gas-phase reaction SbMe2(hmds) → SbMe2 + hmds, hmds: bis(trimethylsilyl)amido
functional: CCSD(T)//PBE0-D3(BJ)
remark: not checked against measurements
bond dissociation enthalpy at 298 K: 294.4 kJ/mol

gas-phase reaction SnEt4 → SnEt3 + Et
functional: ωB97M(2)//PBE0-D3(BJ)
bond dissociation enthalpy at 298 K: 277.1 kJ/mol

gas-phase reaction Zr(iPr)Cl3 → ZrCl3 + iPr
functional: PBE0-D3(BJ)
remark: not checked against measurements
bond dissociation enthalpy at 298 K: 252.5 kJ/mol
reaction entropy at a temperature of 298 K and a pressure of 1 bar: 174 J/(mol K)

gas-phase reaction Sb(nPr)3 → Sb(nPr)2 + nPr
functional: CCSD(T)//PBE0-D3(BJ)
bond dissociation enthalpy at 298 K: 240.8 kJ/mol

gas-phase reaction La(tBu)3 → La(tBu)2 + tBu
functional: ωB97M(2)//PBE0-D3(BJ)
remark: not checked against measurements
bond dissociation enthalpy at 298 K: 229.8 kJ/mol

gas-phase reaction Ba(OtBu)2 → Ba(OtBu) + OtBu
functional: PBE0-D3(BJ)
remark: not checked against measurements
bond dissociation enthalpy at 298 K: 374.0 kJ/mol
reaction entropy at a temperature of 298 K and a pressure of 1 bar: 146 J/(mol K)

gas-phase reaction Hf(NEtMe)(OMe)3 → Hf(OMe)3 + NEtMe
functional: r2SCAN-D4//PBE0-D3(BJ)
remark: not checked against measurements
bond dissociation enthalpy at 298 K: 348.0 kJ/mol

gas-phase reaction PCl2(OEt) → PCl2 + OEt
functional: ωB97M(2)//PBE0-D3(BJ)
remark: not checked against measurements
bond dissociation enthalpy at 298 K: 372.3 kJ/mol

gas-phase reaction MoCp(allyl)(CO)2 → Mo(allyl)(CO)2 + Cp
functional: CCSD(T)//PBE0-D3(BJ)
remark: not checked against measurements; a ground state's spin is unsure
bond dissociation enthalpy at 298 K: 498.9 kJ/mol

gas-phase reaction COF2 → COF + F
functional: ωB97M-V//PBE0-D3(BJ)
bond dissociation enthalpy at 298 K: 511.7 kJ/mol
Gibbs free energy change of the reaction at 298 K and 1 bar: 467 kJ/mol
Gibbs free energy change of the reaction at 500 K and 1 bar: 437 kJ/mol
Gibbs free energy change of the reaction at 700 K and 1 bar: 406 kJ/mol

gas-phase reaction SiEt → Si + Et
functional: CCSD(T)//PBE0-D3(BJ)
bond dissociation enthalpy at 298 K: 268.5 kJ/mol

gas-phase reaction ZrCl2 → ZrCl + Cl
functional: ωB97M-V//PBE0-D3(BJ) in PySCF
remark: not checked against measurements; a ground state's spin is unsure; spin-orbit coupling is treated only roughly
bond dissociation enthalpy at 298 K: 521.8 kJ/mol